Calculated properties

Crystal  Symmetry  Case  Theory  Remark  Result
Pca2₁ HfO2 with 6.25% Y on cation sites, compensated by vacancies on 1.56% of O sites  -  (001) layer biaxially strained by -3%, one Hf30Y2O63 quasirandom cell, no configurational averaging  r2SCAN+rVV10  -  mean Born effective charge of Y 4.00 e; mean Born effective charge of Hf 5.18 e; mean Born effective charge of O -2.59 e
ordered Hf0.5Zr0.5O2  No. 65  Co_Zr  r2SCAN with HSE06 band edges  a further charge may be stable; this method missed its lab check  highest stable charge 2 e
clean W(110)  -  tricarbonyl(cycloheptatriene)molybdenum adsorbed on a full inhibitor layer of acetylacetone (enol) (bound by Hacac → C5H7O2* + ½ H2; 2.7 per nm²), less one molecule per cell,, slab cell with a surface area of 1.48 nm²  transition-state theory on optB88-vdW//r2SCAN+rVV10  not checked against measurements; with estimated vibrations  Arrhenius activation energy of molecular desorption (250 °C) 3.58 eV; log10 of the rate constant of molecular desorption in s⁻¹ (150 °C) -21.1; log10 of the rate constant of molecular desorption in s⁻¹ (250 °C) -12.9; log10 of the rate constant of molecular desorption in s⁻¹ (350 °C) -7.4
solid Zr(C9H19O4Si2)2(OSiMe3)2 (C9H19O4Si2 has SMILES C[Si](C)(C)OC(=O)C=C([O-])O[Si](C)(C)C)  -  molecular crystal in the C2/c structure, primitive cell of 2 formula units  r2SCAN+rVV10//rev-vdW-DF2  the same calculation in rev-vdW-DF2 missed its lab check on differences between like compounds; melting and decomposition are ignored; the volume may be wrong, to judge by measurements  log10 of the vapor pressure in Pa (25 °C) -4.5; log10 of the vapor pressure in Pa (75 °C) -0.6; log10 of the vapor pressure in Pa (125 °C) 2.4; log10 of the vapor pressure in Pa (175 °C) 4.6; sublimation temperature at a vapor pressure of 1 Torr 393 K
PtAl  P213  free-standing 0.69 nm thick (110) film, 12 atomic layers, both faces Al-terminated and cut 0.65 Å above the next Al/Pt layer, 300 K, current along [1-10]  r2SCAN  not checked against measurements  ballistic conductance per width (Fermi level shifted by -0.2 eV) 4.93 G₀/nm; ballistic conductance per width (Fermi level shifted by -0.1 eV) 4.42 G₀/nm; ballistic conductance per width (Fermi level shifted by +0.1 eV) 4.74 G₀/nm; ballistic conductance per width (Fermi level shifted by +0.2 eV) 4.54 G₀/nm
amorphous In-Ga-Zn oxide (In:Ga:Zn = 4:2:3)  -  O atom (neighbours Ga at 1.88 Å (which has 4 O), In at 2.05 Å (5 O), In at 2.06 Å (5 O); 2.43 Å from the defect) at an O vacancy (charge 0; the missing O was bonded to 3 In and 1 Zn; nearest metals Zn at 1.8 Å, In at 2.1 Å, In at 2.6 Å, In at 2.7 Å and Ga at 3.1 Å)  r2SCAN with a full core hole  such values missed their lab check; a learned potential made the glass  shift of the onset of the O K-edge absorption (relative to the same atom without the defect) -0.25 eV; shift of the centroid of the O K-edge absorption (relative to the same atom without the defect) 0.20 eV
hydroxylated monoclinic ZrO2(-111) with 4.5 bridging OH/nm²  -  reaction O-H* + SiCl4 → O-SiCl3* + HCl (first ligand exchange), lateral cell area of 1.33 nm²  ωB97M-V//r2SCAN+rVV10  not checked against measurements  adsorption energy before reaction (negative if bound) -2.02 eV; reaction energy (from the separated reactants to the separated products) -1.24 eV; reaction energy (from the separated reactants to the separated products, at the best site found) -1.31 eV
gaseous TaCl3(NEtMe)  -  name: trichloro(ethylmethylamido)tantalum  ωB97M-V without VV10//ωB97X-D3(BJ)  -  dipole moment 4.10 D
the gas-phase reaction AuMe3(vtms) → AuMe3 + SiMe3(vinyl)  -  vtms: vinyltrimethylsilane  PBE0-D3(BJ)  this method missed its lab check  bond dissociation enthalpy at 298 K 88.6 kJ/mol; reaction entropy at 298 K and 1 bar 203 J/(mol K)
clean copper (111) versus OH-terminated amorphous HfO2 (6.7 OH/nm²)  -  initial uptake of HfCl4 after the inhibitor pyrrole (100 Pa; a full layer wherever it stays), gas-phase precursor at a pressure of 10 Pa  transition-state theory on r2SCAN+rVV10 (no better than guessing on published processes)  this method missed its lab check on sticking probabilities; first steps on ideal surfaces, not a film's selectivity; one patch of a glass that a learned potential made; this approach missed its lab check on selectivity; uptake on Cu(111) is rough; uptake on HfO2 is rough  log10 of the uptake rate on Cu(111) over that on HfO2 (150 °C) 0.0
the reaction Rh(CH2CHCH2)(CO)2* → Rh(CH2CHCH)(CO)2* + H* on Al/Rh-terminated RhAl(110)  -  -  harmonic transition-state theory on optB88-vdW//rev-vdW-DF2  the same calculation in rev-vdW-DF2 missed its lab check on barriers  log10 of the forward rate constant in s⁻¹ (200 °C) 2.1; log10 of the forward rate constant in s⁻¹ (300 °C) 4.1; log10 of the forward rate constant in s⁻¹ (400 °C) 5.4; log10 of the backward rate constant in s⁻¹ (300 °C, per site at unit coverages) 4.0; log10 of the reaction probability per collision from the gas (300 °C) 0.0
gas-phase reaction TiF3(OH) → TiF3 + OH  -  -  CCSD(T)//PBE0-D3(BJ)  not checked against measurements  bond dissociation enthalpy at 298 K 446.0 kJ/mol
tetragonal (P42/nmc) Hf0.5Zr0.5O2 doped with Y on 6.25% of the cation sites, with compensating vacancies on 1.56% and uncompensated vacancies on 3.12% of the O sites  -  0 GPa, Hf15Zr15Y2O61 quasirandom supercell, single configuration  r2SCAN+rVV10  -  mean Bader charge of Y 2.26 e; mean Bader charge of Hf 2.66 e; mean Bader charge of Zr 2.61 e; mean Bader charge of O -1.37 e
FSG dielectric (SiOF) with [F] = 7 at.% (Si36F8O68)  -  reaction Si-F + H2 → Si-H + HF of one molecule with one Si-F bond, one bond (1.58 Å) selected as representative, nearest neighbors of the attacked Si: F 1.58 Å, O 1.61 Å, O 1.61 Å, O 1.61 Å, leaving F bonded to 1 Si  PBE0-D3(BJ) on r2SCAN+rVV10 geometries  the same calculation in r2SCAN+rVV10 missed its lab check on reaction energies; the glass is a bond-switching model  reaction energy (from the free gas and the empty glass, with the by-product removed to the gas, negative if favourable) 1.27 eV
isolated Mn adatom on Ru(0001)  -  -  transition-state theory on RPBE with r2SCAN+rVV10's prefactor  the same calculation in r2SCAN+rVV10 missed its lab check on barriers; only a scale, as the barrier is under 3 kT  rate per path of hopping in the easiest direction (400 °C) 1.5e+11 s⁻¹
Rh2YGe2  No. 139  after r2SCAN structural relaxation  LAK  -  ballistic conductance per area (across the (001) plane) 0.557 ×10¹⁵ S/m²; ballistic conductance per area (across the (100) plane) 0.387 ×10¹⁵ S/m²; ballistic conductance per area (across the (110) plane) 0.375 ×10¹⁵ S/m²; ballistic conductance per area (across the (101) plane) 0.415 ×10¹⁵ S/m²; ballistic conductance per area (across the (111) plane) 0.399 ×10¹⁵ S/m²